First-principles data

tetragonal Ca2PPd2Pt4 (I4/mmm) | DFT (r2SCAN) | ratio of absorption cross-section to particle volume for a small sphere suspended in water at wavelengths of 400 to 700 nm: 18 μm²/μm³ | ratio of absorption cross-section to particle volume for a small sphere suspended in water at wavelengths of 700 to 1350 nm: 6.1 μm²/μm³
BaPd5Ga3 (Cmcm) | DFT (r2SCAN) | ratio of absorption cross-section to particle volume for a small sphere suspended in water at wavelengths of 400 to 700 nm: 23 μm²/μm³ | ratio of absorption cross-section to particle volume for a small sphere suspended in water at wavelengths of 700 to 1350 nm: 5.6 μm²/μm³